crystal; space group; system; theory; remark; result
wurtzite cadmium selenide; -; Rh_Cd defect, growth conditions chosen to minimise the dopant's formation energy, chemical potentials of 0 eV (Rh) and -0.58 eV (Cd) referenced to the elements; r²SCAN+rVV10 with HSE06 band edges; not checked against measurements; "formation energy (charge +2, Fermi level at VBM) 1.31 eV; formation energy (charge +1, Fermi level at VBM) 1.38 eV; formation energy (charge 0, Fermi level at VBM) 1.82 eV; formation energy (charge -1, Fermi level at VBM) 3.65 eV; defect formation energy E^f for a mid-gap Fermi level 1.82 eV"
silicon carbodiimide nitride (Si2CN4); Aea2; Ta_Si defect, at chemical potentials of -3.38 eV (Ta) and -2.98 eV (Si) with respect to the elemental reference phases; r²SCAN with HSE06 band edges; "the host itself is unstable; the chemical potentials are unsure; not checked against measurements"; "formation energy (charge +1, Fermi level at VBM) -0.53 eV; formation energy (charge 0, Fermi level at VBM) 2.74 eV; formation energy (charge -1, Fermi level at VBM) 6.94 eV; formation energy (charge -2, Fermi level at VBM) 11.64 eV; defect formation energy E^f for a mid-gap Fermi level 2.36 eV"
ordered Ga0.75Al0.25P; P-43m; Cu_Al defect, ordered alloy, under the most favorable growth conditions for the defect, Δμ_Cu = -0.08 eV and Δμ_Al = -1.28 eV relative to the elemental phases; r²SCAN with HSE06 band edges; not checked against measurements; "formation energy (charge +1, Fermi level at VBM) 1.52 eV; formation energy (charge 0, Fermi level at VBM) 1.56 eV; formation energy (charge -2, Fermi level at VBM) 3.27 eV; defect formation energy E^f for a mid-gap Fermi level 0.98 eV"
hexagonal germanium oxide; -; Ag_Ge defect, growth conditions chosen to minimise the dopant's formation energy, chemical potentials of 0 eV (Ag) and -3.08 eV (Ge) referenced to the elements; r²SCAN with HSE06 band edges; "not converged with the cell's size; an unsure finite-size correction; not checked against measurements"; formation energy (charge +4, Fermi level at VBM) 0.45 eV
cubic strontium titanium oxide; -; Au_Sr defect, growth conditions chosen to minimise the dopant's formation energy, chemical potentials of 0 eV (Au) and -6.15 eV (Sr) referenced to the elements; r²SCAN with HSE06 band edges; not checked against measurements; "formation energy (charge +3, Fermi level at VBM) -0.04 eV; formation energy (charge +2, Fermi level at VBM) 0.37 eV; formation energy (charge +1, Fermi level at VBM) 1.15 eV; formation energy (charge 0, Fermi level at VBM) 2.92 eV; formation energy (charge -1, Fermi level at VBM) 4.32 eV; defect formation energy E^f for a mid-gap Fermi level 2.66 eV"
ordered Ga0.875Al0.125As; F-43m; Ag_i defect, alloy with ordered site occupancies, growth conditions best suited to forming the defect, μ_Ag − μ_Ag(elemental) = 0 eV; r²SCAN with HSE06 band edges + a hydrogenic model with r²SCAN's band mass; "a lower state may be missing; not checked against measurements"; formation energy (charge 0, Fermi level at VBM) 2.85 eV
zinc orthostannate (Zn2SnO4); P4122; Re_Zn defect, site 4a, first shell 6 × O at 2.13 Å on average, in the dopant's best-case growth limit, with Re at 0 eV and Zn at -0.82 eV versus their elemental reference phases; r²SCAN with HSE06 band edges; "the defect may not keep this charge in a larger cell; an unsure finite-size correction; not checked against measurements"; formation energy (charge +5, Fermi level at VBM) -5.55 eV
cubic scandium(III) oxide; Ia-3; B_O defect, Δμ_i = 0 for all elements, relative to the elemental phases; HSE06; not checked against measurements; "formation energy (charge +4, Fermi level at VBM) -6.21 eV; formation energy (charge +3, Fermi level at VBM) -3.11 eV; formation energy (charge +2, Fermi level at VBM) 0.84 eV; formation energy (charge 0, Fermi level at VBM) 9.39 eV; formation energy (charge -1, Fermi level at VBM) 13.67 eV; formation energy (charge -3, Fermi level at VBM) 24.27 eV"
rhombohedral bismuth(III) telluride; -; Fe_Bi defect, Δμ_i = 0 for all elements, relative to the elemental phases; HSE06; "not converged with the cell's size; a hybrid suits this metal reservoir poorly; not checked against measurements"; formation energy (charge 0, Fermi level at VBM) 0.39 eV
zircon-type ZrSiO4; -; Pt_i defect, under the most favourable growth conditions for the dopant, Δμ_Pt = 0 eV relative to the elemental phase; r²SCAN with HSE06 band edges; "a lower state may be missing; an unsure finite-size correction; not checked against measurements"; "formation energy (charge +4, Fermi level at VBM) -2.54 eV; formation energy (charge +3, Fermi level at VBM) -1.13 eV"
normal spinel magnesium aluminum oxide; -; Bi_Mg defect, growth conditions chosen to minimise the dopant's formation energy, chemical potentials of 0 eV (Bi) and -3.96 eV (Mg) referenced to the elements; r²SCAN with HSE06 band edges; "an unsure finite-size correction; not checked against measurements"; formation energy (charge +3, Fermi level at VBM) -3.24 eV
monoclinic HfO2; P21/c; Rh on Hf's site, with the pure elements as reservoirs; HSE06; "an unsure finite-size correction; a hybrid suits this metal reservoir poorly; not checked against measurements"; formation energy (charge -5, Fermi level at VBM) 31.46 eV
ordered InAs0.25P0.75; P-43m; Pd_i defect, alloy with ordered site occupancies, growth conditions best suited to forming the defect, μ_Pd − μ_Pd(elemental) = -0.83 eV; r²SCAN+rVV10 with HSE06 band edges; "a lower state may be missing; not checked against measurements"; "formation energy (charge +1, Fermi level at VBM) 1.37 eV; formation energy (charge 0, Fermi level at VBM) 1.58 eV; defect formation energy E^f for a mid-gap Fermi level 1.58 eV"
tetragonal PbTiO3; P4mm; Pt on Ti's site, in the growth that favours it most, with chemical potentials relative to the elements of -0.12 eV for Pt and -8.05 eV for Ti; r²SCAN with HSE06 band edges; not checked against measurements; "formation energy (charge 0, Fermi level at VBM) 1.25 eV; formation energy (charge -1, Fermi level at VBM) 3.05 eV; formation energy (charge -2, Fermi level at VBM) 4.67 eV; formation energy (charge -3, Fermi level at VBM) 6.99 eV; formation energy (charge -4, Fermi level at VBM) 8.81 eV; defect formation energy E^f for a mid-gap Fermi level 1.25 eV"
InAlP2; P-4m2; Ir on In's site, in the growth that favours it most, with chemical potentials relative to the elements of -1.21 eV for Ir and -0.12 eV for In; r²SCAN with HSE06 band edges; not checked against measurements; "formation energy (charge +2, Fermi level at VBM) 1.89 eV; formation energy (charge +1, Fermi level at VBM) 2.19 eV; formation energy (charge 0, Fermi level at VBM) 3.01 eV; formation energy (charge -1, Fermi level at VBM) 4.40 eV; formation energy (charge -2, Fermi level at VBM) 6.40 eV; defect formation energy E^f for a mid-gap Fermi level 3.01 eV"
Al7BN8; Cm; Re on B's site, an ordered alloy, in the growth that favours it most, with chemical potentials relative to the elements of 0 eV for Re and -1.72 eV for B; r²SCAN with HSE06 band edges; "the host itself is unstable; the chemical potentials are unsure; an unsure finite-size correction; not checked against measurements"; "formation energy (charge +4, Fermi level at VBM) -3.65 eV; formation energy (charge +3, Fermi level at VBM) -3.48 eV; formation energy (charge -4, Fermi level at VBM) 21.34 eV"
ordered In0.25Al0.75As; P-43m; P_Al defect, chemically ordered alloy, elemental reservoirs (Δμ_i = 0 for all species); HSE06; not checked against measurements; formation energy (charge -2, Fermi level at VBM) 7.10 eV
zinc(II) selenide (ZnSe); -; Er_Zn defect, at chemical potentials of 0 eV (Er) and 0 eV (Zn) with respect to the elemental reference phases; r²SCAN with HSE06 band edges; "the guest's 4f shell is frozen; not checked against measurements"; "formation energy (charge +1, Fermi level at VBM) -3.03 eV; defect formation energy E^f for a mid-gap Fermi level -1.81 eV"
monoclinic zirconium oxide; P21/c; In_Zr defect, Δμ_i = 0 for all elements, relative to the elemental phases; HSE06; "a hybrid suits this metal reservoir poorly; not checked against measurements"; formation energy (charge +1, Fermi level at VBM) 7.36 eV
tetragonal perovskite barium titanium oxide; -; Nb_Ba defect, growth conditions chosen to minimise the dopant's formation energy, chemical potentials of -0.14 eV (Nb) and -2.29 eV (Ba) referenced to the elements; r²SCAN with HSE06 band edges; "the perfect host is probably unstable at 0 K; not checked against measurements"; "formation energy (charge +3, Fermi level at VBM) -6.59 eV; defect formation energy E^f for a mid-gap Fermi level -1.63 eV"
ordered GeSe0.75S0.25; P-1; Sn_S defect, chemically ordered alloy, elemental reservoirs (Δμ_i = 0 for all species); HSE06; "a lower state may be missing; not checked against measurements"; "formation energy (charge -1, Fermi level at VBM) 3.14 eV; formation energy (charge -2, Fermi level at VBM) 3.99 eV"
ordered Mg0.5Zn0.5Se; P-4m2; Sb_Zn defect, ordered alloy, under the most favorable growth conditions for the defect, Δμ_Sb = 0 eV and Δμ_Zn = -1.18 eV relative to the elemental phases; r²SCAN+rVV10 with HSE06 band edges; "an unsure finite-size correction; not checked against measurements"; formation energy (charge +3, Fermi level at VBM) -0.44 eV
β-silicon nitride; P63/m; Cd_Si defect, Δμ_i = 0 for all elements, relative to the elemental phases; HSE06; not checked against measurements; "formation energy (charge +1, Fermi level at VBM) 9.22 eV; formation energy (charge 0, Fermi level at VBM) 9.23 eV"
ordered Mg0.125Zn0.875Se; F-43m; Si_Mg defect, ordered alloy, under the most favorable growth conditions for the defect, Δμ_Si = 0 eV and Δμ_Mg = -2.1 eV relative to the elemental phases; r²SCAN with HSE06 band edges; not checked against measurements; "formation energy (charge +2, Fermi level at VBM) -1.52 eV; formation energy (charge 0, Fermi level at VBM) 2.17 eV"